DFT results

With r2SCAN, we obtain for substitutional Be on the C site in C1 N4 Si2 [Aea2] (remark: the spin is unsure; this charge state isn't settled) a μ_Be in the PAW sphere at defect charge state q = +3 of 0.06 Bohr magnetons, a μ_Be in the PAW sphere at defect charge state q = 0 of -0.04 Bohr magnetons and a μ_Be in the PAW sphere at defect charge state q = -1 of -0.05 Bohr magnetons.